First-principles data

Formula; Space group; Theory; Result
BaZn2In9; P6/mmm; DFT (r2SCAN); "In 5p orbital occupancy per atom 2.1; occupied In 5p band center relative to the Fermi level -3.35 eV"
MnSb2F8; C2/m; r2SCAN+U+rVV10; "F 2p orbital occupancy per atom 5.6; VBM-referenced center of mass of the occupied F 2p partial DOS -4.44 eV"
Mn2Zn6Ga; Fmmm; DFT (r2SCAN); "Ga 4p orbital occupancy per atom 3.3; occupied Ga 4p band center relative to the Fermi level -3.92 eV"
Cu2ZnSnTe3Se; Cm; r2SCAN+rVV10; "Cu 3d orbital occupancy per atom 9.8; occupied Cu 3d band center relative to the Fermi level -2.35 eV; Zn 3d orbital occupancy per atom 10; occupied Zn 3d band center relative to the Fermi level -7.56 eV; Sn 5s orbital occupancy per atom 1.4; occupied Sn 5s band center relative to the Fermi level -8.43 eV"
Y8Si3Te4Se; R-3m; r2SCAN+rVV10; "Te 5p orbital occupancy per atom 4.6; occupied Te 5p band center relative to the Fermi level -3.90 eV; Se 4p orbital occupancy per atom 4.6; occupied Se 4p band center relative to the Fermi level -4.79 eV"
EuZn2As2; P-3m1; DFT (r2SCAN); "Eu 5d orbital occupancy per atom 1.7; Eu 4f orbital occupancy per atom 6.9; occupied Eu 4f band center relative to the Fermi level -0.39 eV; Zn 3d orbital occupancy per atom 10; occupied Zn 3d band center relative to the Fermi level -8.16 eV; As 4s orbital occupancy per atom 1.6"
benitoite-type TlGe3TaO9; -; DFT (r2SCAN); "Ge 4p orbital occupancy per atom 0.9; VBM-referenced center of mass of the occupied Ge 4p partial DOS -4.18 eV; Ta 5d orbital occupancy per atom 2.3; VBM-referenced center of mass of the occupied Ta 5d partial DOS -3.65 eV; O 2p orbital occupancy per atom 5.0; VBM-referenced center of mass of the occupied O 2p partial DOS -2.35 eV"
Ni5ZnAl2; I4/mmm; DFT (r2SCAN); "Ni 3d orbital occupancy per atom 9.0; occupied Ni 3d band center relative to the Fermi level -2.01 eV; Zn 3d orbital occupancy per atom 9.9; occupied Zn 3d band center relative to the Fermi level -7.46 eV; Al 3p orbital occupancy per atom 2.5; occupied Al 3p band center relative to the Fermi level -4.51 eV"
Au2Sn; Pnma; DFT (r2SCAN); "Au 5d orbital occupancy per atom 9.7; occupied Au 5d band center relative to the Fermi level -4.70 eV; Sn 5s orbital occupancy per atom 1.7; occupied Sn 5s band center relative to the Fermi level -6.99 eV; Sn 5p orbital occupancy per atom 2.5; occupied Sn 5p band center relative to the Fermi level -3.86 eV"
CrTa2O5N; P1; r2SCAN+U; "Cr 3d orbital occupancy per atom 4.1; VBM-referenced center of mass of the occupied Cr 3d partial DOS -2.42 eV; Ta 5d orbital occupancy per atom 2.3; VBM-referenced center of mass of the occupied Ta 5d partial DOS -4.58 eV; O 2p orbital occupancy per atom 4.9; VBM-referenced center of mass of the occupied O 2p partial DOS -3.78 eV"
GeI2O6F2; P2_1; r2SCAN+rVV10; "Ge 4s orbital occupancy per atom 0.6; VBM-referenced center of mass of the occupied Ge 4s partial DOS -8.13 eV; Ge 4p orbital occupancy per atom 0.9; VBM-referenced center of mass of the occupied Ge 4p partial DOS -5.15 eV; I 5p orbital occupancy per atom 2.2; VBM-referenced center of mass of the occupied I 5p partial DOS -4.84 eV"
CoRh3; P63/mmc; DFT (r2SCAN); "Co 3d orbital occupancy per atom 7.6; occupied Co 3d band center relative to the Fermi level -2.93 eV; Rh 4d orbital occupancy per atom 8.2; occupied Rh 4d band center relative to the Fermi level -3.06 eV"